DFT results

- ZnMnFe4O8 (space group F-43m): r²SCAN+U and HSE06 strongest infrared line 312 cm-1, strongest infrared line's intensity 7154 km/mol, total infrared intensity 10988 km/mol, highest polar longitudinal frequency 629 cm-1
- Ba3CaNb2O9 (space group P-3m1): DFT-r2SCAN strongest infrared line 618 cm-1, strongest infrared line's intensity 3385 km/mol, total infrared intensity 18843 km/mol, highest polar longitudinal frequency 820 cm-1
- HoSI (space group Pmmn): r²SCAN+rVV10 and r²SCAN strongest infrared line 249 cm-1, strongest infrared line's intensity 481 km/mol, total infrared intensity 907 km/mol, highest polar longitudinal frequency 339 cm-1
- Mn2V3O8 (space group C2/m): r²SCAN+U and HSE06 strongest infrared line 533 cm-1, strongest infrared line's intensity 3495 km/mol, total infrared intensity 15429 km/mol, highest polar longitudinal frequency 817 cm-1